At the r2SCAN+rVV10 level, the reaction SiF4(g) → SiF3* + F* (dissociative adsorption) at two neighbouring top atoms (bare Si and bare Si) on 4H-SiC(0001) with all other sites capped by H (periodic surface cell, 0.98 nm²) shows an interatomic distance of the newly created Si-Si bond in the reaction product of 2.41 Å and a formed F-Si bond length in the final state (FS) of 1.60 Å.